Calculated properties

When pyrochlore La₂Ir₂O₇ is calculated with PBEsol, the formation enthalpy is -2.07 eV per atom.
We ran r²SCAN on Fe₅Zn₃ in R-3m, rhombohedral and found that its computed Eg is 0.00 eV.
When Mg32Pt16AlSn15 in Fmm2 is calculated with r²SCAN, the magnetic moment per atom is 0.00 μB/atom.
We ran r²SCAN on the (110) surface of rutile WO2 in P42/mnm (slab: large) and found that its r²SCAN adsorption energy of NH₃ is -1.76 eV.
We ran r²SCAN on Ti3TcZn2 in P-3m1 and found that its modulus of rigidity is 65 GPa and its Young's modulus is 172 GPa.
We ran r²SCAN on Bi₆Ti₃WO₁₈ in P1, triclinic and found that its modulus of rigidity is 51 GPa and its Young's modulus is 125 GPa.
We ran PBEsol on wurtzite GaP in P63mc and found that its magnetic moment per atom is 0.00 μB/atom.
We ran r²SCAN on the (100) facet of Cu₈Si in I4/mmm, tetragonal and found that its WF is 4.73 eV.